{"compound": "TlGeBr2Cl", "space_group": "#8", "method": "r2SCAN+SOC", "spin-orbit-induced spin splitting in the valence band [meV]": 2, "valence-band spin-splitting strength αv [eV Å]": 0.22, "spin splitting ΔCB [meV]": 25, "conduction-band spin-splitting constant α [eV Å]": 0.76}
{"compound": "Sr2O2H2ICl", "space_group": "#156", "method": "r2SCAN+SOC", "spin-orbit-induced spin splitting in the valence band [meV]": 0.00, "spin splitting ΔCB [meV]": 0.00}
{"compound": "C12H14BiBr5N2", "space_group": "#4", "method": "r2SCAN+SOC", "spin-orbit-induced spin splitting in the valence band [meV]": 0.00, "spin splitting ΔCB [meV]": 6}
{"compound": "MgCaSrSbAs", "space_group": "#36", "method": "r2SCAN+SOC", "spin-orbit-induced spin splitting in the valence band [meV]": 18, "valence-band spin-splitting strength αv [eV Å]": 0.46, "spin splitting ΔCB [meV]": 0.00, "conduction-band spin-splitting constant α [eV Å]": 0.05}